Simulation summary

Crystal & Symmetry & Method & Result \\
\hline
tetragonal BaAg$_2$GeAs & #107 & r²SCAN+rVV10 & volume per atom 23 Å³ per atom \\
PdAu2 & Cmcm & PBEsol with the coupling to phonons & Sommerfeld coefficient 2.39 mJ/(mol K²) \\